Computed values

At the transition-state theory on rev-vdW-DF2//r²SCAN+rVV10 (no better than guessing on published processes) level, the initial uptake of bis(ethylcyclopentadienyl)ruthenium after the inhibitor C6H6 (100 Pa; a layer with a one-molecule gap in each cell wherever it stays) on bare Ru(0001) versus methylated amorphous SiO2 (a model of SiOCH), with 2.8 Si-CH3 and 1.4 OH per nm² (precursor pressure of 10 Pa) (remark: this method missed its lab check on sticking probabilities; first steps on ideal surfaces, not a film's selectivity; one patch of a glass that a learned potential made; the limits are for a further step that takes 1 s or no time; the slab may have a lower form; this approach missed its lab check on selectivity; uptake on Ru(0001) is rough; uptake on SiOCH may be too high) shows a lower bound on the orders of magnitude by which uptake is faster on Ru(0001) than on SiOCH at 150 °C of 13.4 and an upper estimate of log10 of the uptake rate on Ru(0001) relative to SiOCH at 150 °C of 16.4.